Within HSE06, Rh_Si in 3C-SiC (No. 216) (3C polytype, charge 0, spin 1/2, about C3v symmetry, nucleus: C with 4 Si at 1.89 Å, 5.68 Å from the atom with the most spin) is found to have a carbon-13 contact hyperfine coupling of 4.74 MHz, an anisotropic ¹³C HFC A_aniso (A∥ = A_iso + 2A_aniso) of 0.09 MHz, a Voronoi spin population of the atom of 0.001 electrons and a local s-channel spin population (PAW-sphere projection) of 0.001 electrons.

Within DD-PBE0 on HSE06 geometries, a Be_C-Mg_C pair in C (No. 227) (charge +1, spin 1/2, about Cs symmetry, nucleus: C with 4 C at 1.53 to 1.55 Å, 2.37 Å from the atom with the most spin, mean of 2 alike) is found to have a carbon-13 contact hyperfine coupling of 20.0 MHz, an anisotropic ¹³C HFC A_aniso (A∥ = A_iso + 2A_aniso) of 4.41 MHz and a Voronoi spin population of the atom of 0.032 electrons.